Simulation summary

Task: estimate the PBEsol at r2SCAN's lattice result for a B_Si-N_O pair in low quartz (SiO2) (defect charge +1, C1 point symmetry).
Answer: mean distance from B to 2 O neighbours (for the defect's B) 1.336 Å and bond length N-O (at the defect) 1.338 Å

Task: estimate the PBEsol at r2SCAN's lattice result for the point defect B_i in monoclinic HfO2 (P2_1/c) (defect charge +1, C1 point symmetry).
Answer: mean distance from B to 2 O neighbours (for the defect's B) 1.420 Å